Computed values

Compound	Space group	System	Functional	Remark	Result	measured
MgZnSeS	P1	+2.4% isotropic strain within the (001) plane	r2SCAN	-	maximum first-shell S–neighbour separation r_max 2.533 Å; strain along the (001) plane normal -2.063 %	-
ordered Sn0.75Si0.25O2	R-3	-	HSE06	-	electron effective mass m* 0.23 m0	-
YIn5Bi2O14	C2/m	-	HSE06	-	calculated band gap 1.69 eV	-
Mg2Sc2Cu	I4/mmm	-1% [100] uniaxial strain	r2SCAN	-	softest optical mode frequency at q = 0 (negative if unstable) 123.9 cm⁻¹	-
LaPbS2Cl	P21/m	-	r2SCAN	-	maximum zone-centre vibrational frequency of the computational cell 279.7 cm⁻¹	-
ordered AlAs0.25Sb0.75	Pmm2	-	TPSS	doubtful	directionally averaged hole effective mass (harmonic mean) 0.205 m0	-
Ag3O	P-31m	-	r2SCAN	doubtful	ρ(300 K) 58.2 μΩ·cm	-
zinc-blende InP	F-43m	-	HSE06	-	calculated band gap 1.39 eV	band gap 1.35 eV (cubic (-43m))
Mo4V2C3	P31m	-	HSE06	-	calculated band gap 0.00 eV	-
Nb3CrC4	Pm-3m	-	HSE06	without LO-TO splitting	highest Γ-point phonon frequency 631 cm⁻¹	-
γ-CsSnBr3	-	-	r²SCAN+rVV10+SOC	-	cell volume per atom 35.6 A^3/atom	-
CsAg2Cl2I	P21/m	-	PBEsol	-	cell volume per atom 31.7 A^3/atom	-
PdSnS4	C2/m	-	rVV10	-	cell volume per atom 21.3 A^3/atom	-
Co2IrSi3	P4/mmm	on the lattice of Ru2IrSi3	PBEsol+SOC	-	density of states N(E) averaged over approximately EF ± 0.2 eV 0.963 states/eV per atom; largest on-site spin moment 0.503 μ_B; magnitude of the largest atomic orbital magnetic moment 0.019 μ_B	-
TiIr3O8	R-3	-	SOGGA	-	E_f -1.30 eV atom⁻¹	-
Heusler TaCo2Al	-	-2.25% isotropic strain within the (001) plane	LDA	doubtful	cell volume per atom 12.3 A^3/atom	-
MgAg2SnSSe3	Cm	-	r2SCAN	-	cell volume per atom 26.5 A^3/atom	-
CaIrCu	Imma	-	r2SCAN	-	density of states N(E) averaged over approximately EF ± 0.2 eV 0.749 states/eV per atom; Drude plasma energy ħω_p averaged over directions 3.675 eV; direction-averaged ρλ 13.85 10⁻¹⁶ Ω m²	-
V2PtSi2	Immm	-	PET-OMat-S (machine-learned potential)	-	E_f -0.49 eV atom⁻¹	-
AlSbSe3	C2/m	-	PBEsol+D3	-	calculated smallest valence-to-conduction band gap at the same k-point 1.053 eV	-
MgLaCo2P2	P-3m1	-	vdW-DF-C09	-	E_f -0.81 eV atom⁻¹	-
GeBrI	C2/m	-	r²SCAN+rVV10	without LO-TO splitting	highest Γ-point phonon frequency 187 cm⁻¹	-
Zn2Al	Cmcm	-	PBEsol+D3(BJ)	-	density of states N(E) averaged over approximately EF ± 0.4 eV 0.289 states/eV per atom	-
ordered Rb2S0.5Se0.5	P4/mmm	-	TM	-	calculated smallest valence-to-conduction band gap at the same k-point 1.745 eV	-